Computed values

With DFT (r2SCAN), we obtain for Sr2GeAs2 in P21/c, no. 14 an electron effective mass of 0.45 m_e.
With DFT (PBEsol), we obtain for Ir2Sb2SeS in P21, no. 4 an electron effective mass of 0.74 m_e.
With DFT (PBEsol), we obtain for Ga2Se5 in I4/m, no. 87 an electron effective mass of 0.19 m_e.
Calculations on HgSe in Pnma, no. 62 with HISS yield an electron effective mass of 0.17 m_e. Measurements on HgSe (zinc blende, F-43m) find an electron mass of 0.03 m_e.
With HSE06+D3(BJ), we obtain for a sheet of HfZrS2Se2 in Pm (2 layers) (remark: doubtful) an electron effective mass of 0.45 m_e.
Calculations on a two-dimensional structure of Ga6Te2Se3S in Cm, no. 8 (2L) with rev-vdW-DF2 yield an electron effective mass of 0.25 m_e.
With DFT (LDA), we obtain for In2Al2PAs3 in Cmm2 an electron effective mass of 0.08 m_e.
Calculations on MgPbS2 in R-3m, no. 166 with r2SCAN+rVV10 yield an electron effective mass of 0.32 m_e.